Simulation summary

Compound, Case, Method, Remark, Result
clean silicon (001) surface with a 2×1 reconstruction, "reaction Si2H6(g) → Si2H5* + H* (dissociative adsorption; Si2H5 goes to the Ge atom and H to the Si atom) at neighbouring atoms of two dimers in one row (bare Si and bare Ge), 2.36 nm² surface cell", transition-state theory on RPBE//r2SCAN+rVV10, "r2SCAN+rVV10 missed its lab check on barriers; a state with two lone dangling bonds may have a lower, spin-polarized form", "log10 of the rate of crossing the barrier in s⁻¹ (from the gas at 1 Torr, per free site, 400 °C) -2.6; log10 of the rate of crossing the barrier in s⁻¹ (from the gas at 1 Torr, per free site, 600 °C) -1.5; log10 of the rate of crossing the barrier in s⁻¹ (from the gas at 1 Torr, per free site, 800 °C) -0.8; log10 of the rate of crossing the barrier in s⁻¹ (from the gas at 1 Torr, per free site, 1000 °C) -0.3"
clean Si(001)-(2×1) surface with a nearby C atom in the nearest equivalent top site without a bond to the reaction site, "reaction SiH4(g) → SiH3* + H* (dissociative adsorption) at the two atoms of one dimer (bare Si and bare Si), 2.36 nm² surface cell", transition-state theory on RPBE//r2SCAN+rVV10, r2SCAN+rVV10 missed its lab check on barriers, "log10 of the rate of crossing the barrier in s⁻¹ (from the gas at 1 Torr, per free site, 400 °C) 0.6; log10 of the rate of crossing the barrier in s⁻¹ (from the gas at 1 Torr, per free site, 600 °C) 1.1; log10 of the rate of crossing the barrier in s⁻¹ (from the gas at 1 Torr, per free site, 800 °C) 1.5; log10 of the rate of crossing the barrier in s⁻¹ (from the gas at 1 Torr, per free site, 1000 °C) 1.8"
amorphous SiO2 with a surface OH concentration of 4.1 × 10¹⁴ cm⁻², "etch step (*O)3SiF + HF(g) → (*O)2SiF2 + *OH (HF breaking the Si-O back bond, with a neighbouring group of the surface as the proton's relay), bonded neighbors of one Si in the initial state: F (1.58 Å), O (1.60 Å), O (1.61 Å), O (1.63 Å), lateral cell area 1.45 nm²", transition-state theory on RPBE//r2SCAN+rVV10, "r2SCAN+rVV10 missed its lab check on barriers; one patch of a glass that a learned potential made; one site of one small amorphous model; the reference surface relaxed to a lower form; the surface is metastable, as it has a lower form", "log10 of the rate of crossing the barrier in s⁻¹ (from the gas at 1 Torr, per free site, 25 °C) -11.0; log10 of the rate of crossing the barrier in s⁻¹ (from the gas at 1 Torr, per free site, 250 °C) -5.5; log10 of the rate of crossing the barrier in s⁻¹ (from the gas at 1 Torr, per free site, 600 °C) -2.5; log10 of the rate constant of crossing the barrier in s⁻¹ (from the adsorbed state, 25 °C) -2.9"
"AlN(0001) 2×2 (N adatoms, H-covered)", "reaction In(CH3)3(g) + H* → In(CH3)2* + CH4(g) (exchange with a surface group; the molecule's C atom bonds to the surface group's H atom, and the rest of the molecule stays on the surface) at a surface N adatom, 1.00 nm² surface cell", transition-state theory on HSE06-D3(BJ)//r2SCAN+rVV10, not checked against measurements; a higher saddle may lie on the way, "log10 of the rate of crossing the barrier in s⁻¹ (from the gas at 1 Torr, per free site, 1100 °C) -0.5; log10 of the rate of crossing the barrier in s⁻¹ (from the gas at 1 Torr, per free site, 1350 °C) -0.2; log10 of the rate of crossing the barrier in s⁻¹ (from the gas at 1 Torr, per free site, 1600 °C) 0.0; log10 of the rate constant of crossing the barrier in s⁻¹ (from the adsorbed state, 1100 °C) 7.4; log10 of the rate constant of crossing the barrier in s⁻¹ (from the adsorbed state, 1350 °C) 8.2; log10 of the rate constant of crossing the barrier in s⁻¹ (from the adsorbed state, 1600 °C) 8.8"
Si(001)-(2×1) with all other surface sites capped by H, "reaction SiH2Cl2(g) → SiH2Cl* + Cl* (dissociative adsorption; SiH2Cl goes to the As atom and Cl to the Si atom) at the two atoms of one dimer (bare Si and bare As), 2.36 nm² surface cell", transition-state theory on r2SCAN+rVV10, this method missed its lab check on barriers; a barrierless path may exist; a lower path may exist, "log10 of the rate of crossing the barrier in s⁻¹ (from the gas at 1 Torr, per free site, 400 °C) -2.0; log10 of the rate of crossing the barrier in s⁻¹ (from the gas at 1 Torr, per free site, 600 °C) -1.2; log10 of the rate of crossing the barrier in s⁻¹ (from the gas at 1 Torr, per free site, 800 °C) -0.6; log10 of the rate of crossing the barrier in s⁻¹ (from the gas at 1 Torr, per free site, 1000 °C) -0.2; log10 of the rate constant of crossing the barrier in s⁻¹ (from the adsorbed state, 400 °C) 7.0; log10 of the rate constant of crossing the barrier in s⁻¹ (from the adsorbed state, 600 °C) 8.1"
otherwise H-covered Si(110), "reaction SiH3Cl(g) → SiH3* + Cl* (dissociative adsorption) at two top atoms that surface each other across a trough (bare Si and bare Si), 1.25 nm² cell", transition-state theory on r2SCAN+rVV10, this method missed its lab check on barriers, "log10 of the rate of crossing the barrier in s⁻¹ (from the gas at 1 Torr, per free site, 400 °C) 0.9; log10 of the rate of crossing the barrier in s⁻¹ (from the gas at 1 Torr, per free site, 600 °C) 1.4; log10 of the rate of crossing the barrier in s⁻¹ (from the gas at 1 Torr, per free site, 800 °C) 1.8; log10 of the rate of crossing the barrier in s⁻¹ (from the gas at 1 Torr, per free site, 1000 °C) 2.0; log10 of the rate constant of crossing the barrier in s⁻¹ (from the adsorbed state, 400 °C) 9.1; log10 of the rate constant of crossing the barrier in s⁻¹ (from the adsorbed state, 600 °C) 9.8"
β-Si3N4(0001) with mixed NH2 (6.0 per nm²) and NH (6.0 per nm²) termination, "reaction N-HfCl(NH2)2* + NH3 → N-Hf(NH2)3* + HCl (co-reactant's ligand exchange; following N-H* + HfCl4 → N-HfCl3* + HCl and then N-HfCl3* + NH3 → N-HfCl2(NH2)* + HCl and then N-HfCl2(NH2)* + NH3 → N-HfCl(NH2)2* + HCl; the grafted Hf is bonded to one N and three NH2 of the surface), 1.50 nm² surface cell", transition-state theory on RPBE//r2SCAN+rVV10, r2SCAN+rVV10 missed its lab check on barriers; the products lie above the transition state, "log10 of the rate of crossing the barrier in s⁻¹ (from the gas at 1 Torr, per free site, 100 °C) -10.6; log10 of the rate of crossing the barrier in s⁻¹ (from the gas at 1 Torr, per free site, 200 °C) -7.9; log10 of the rate of crossing the barrier in s⁻¹ (from the gas at 1 Torr, per free site, 300 °C) -6.1; log10 of the rate of crossing the barrier in s⁻¹ (from the gas at 1 Torr, per free site, 400 °C) -4.8; log10 of the rate constant of crossing the barrier in s⁻¹ (from the adsorbed state, 100 °C) -2.4"
"Ge(100)-(2×1), with one H on each dimer atom", "etch step (*Ge)2(*GeH)GeH + CF2(g) → (*Ge)2GeH-CF2-*GeH (CF2 inserting into the Ge-Ge dimer bond), 1.28 nm² cell", transition-state theory on r2SCAN+rVV10, this method missed its lab check on barriers, "log10 of the rate of crossing the barrier in s⁻¹ (from the gas at 1 Torr, per free site, 25 °C) -6.3; log10 of the rate of crossing the barrier in s⁻¹ (from the gas at 1 Torr, per free site, 250 °C) -3.0; log10 of the rate of crossing the barrier in s⁻¹ (from the gas at 1 Torr, per free site, 600 °C) -1.1; log10 of the rate constant of crossing the barrier in s⁻¹ (from the adsorbed state, 25 °C) 1.3; log10 of the rate constant of crossing the barrier in s⁻¹ (from the adsorbed state, 250 °C) 5.5"